At the GW (G0W0 from PBE) level, wurtzite SiGe shows a computed smallest direct gap of 1.087 eV.